Q: What does r²SCAN+rVV10 give for Ti4NbTe8 (space group Cm)?
A: The modulus of elasticity in shear is 34 GPa and the Young's modulus E is 82 GPa.